Calculations on Ti₃MgO₆ (R3̄) with SevenNet-l3i5 (machine-learned potential) yield a formation energy of -2.86 eV per atom.

With SevenNet-l3i5+D3(BJ) (machine-learned potential), we obtain for Ca4BiSb3Se8F4 (I4mm) a formation energy of -1.74 eV per atom.

Calculations on CoV₂BaO₈ (P3̄) with LDA (remark: doubtful: it includes the strain energy of another functional's geometry) yield a formation energy of -2.44 eV per atom.

With SCAN, we obtain for Sn₃SbBi₃ (P1̄) (remark: doubtful: it includes the strain energy of another functional's geometry) a formation energy of 0.06 eV per atom.